Crystal & Space group & System & Method & Remark & Result \\
\hline
IGZO & R3m, rhombohedral & arsenic substitutional on oxygen, ordered model, neutral defect with 1 unpaired electron, O site with 1 Ga and 3 Zn nearest neighbors, defect density 1e20 cm⁻³ & r²SCAN + T-matrix and Boltzmann transport & this method missed its lab check; leaves out scattering by the defect's spin or reorientation; the real, disordered material conducts heat much less well & lattice thermal conductivity perpendicular to the c axis at 300 K 15.4 W/m·K; κL ∥ c at 300 K 10.2 W/m·K \\
beta-gallium sesquioxide & - & manganese substitutional on gallium, octahedrally coordinated Ga site, +1 charge state, spin with 3 unpaired electrons, without carrier scattering, 1e20 cm⁻³ defects, averaged over crystal directions & r²SCAN + T-matrix and Boltzmann transport & this method missed its lab check on dopants that give free carriers; the defect's scattering is probably a little low; leaves out scattering by the defect's spin or reorientation & lattice thermal conductivity at 300 K with a boundary scattering length of 20 nm 5.85 W/m·K; lattice thermal conductivity at 300 K with a boundary scattering length of 100 nm 9.62 W/m·K; lattice thermal conductivity at 300 K with a boundary scattering length of 1000 nm 14.7 W/m·K \\
3C-carborundum & - & calcium substitutional on carbon, charge state +2, off-center Ca, free-carrier scattering neglected & r²SCAN + T-matrix and Boltzmann transport & this method missed its lab check on dopants that give free carriers; the defect's scattering is probably a little low; may not be converged in the phonon mesh & 300 K lattice thermal conductivity at a defect density of 1E17 cm-3 502 W/m·K; κph (T = 300 K, n_def = 1 × 10¹⁸ cm⁻³) 477 W/m·K; phonon thermal conductivity at 300 K and a defect density of 1 × 10¹⁹ cm⁻³ 366 W/m·K; lattice thermal conductivity (LTC) with 1 × 10^20 defects/cm^3 at T = 300 K 190 W/m·K \\
bixbyite diindium trioxide & - & arsenic substitutional on oxygen, q = +3, As relaxed off-site to a vacancy–interstitial-like geometry, no electron–phonon scattering, defect density 1e20 cm⁻³ & PBEsol (partly with r²SCAN force constants) + T-matrix and Boltzmann transport & the same calculation in r2SCAN missed its lab check on dopants that give free carriers; the defect's scattering is probably a little low & lattice thermal conductivity at 300 K with a boundary scattering length of 20 nm 2.64 W/m·K; lattice thermal conductivity at 300 K with a boundary scattering length of 100 nm 3.60 W/m·K; lattice thermal conductivity at 300 K with a boundary scattering length of 1000 nm 5.26 W/m·K \\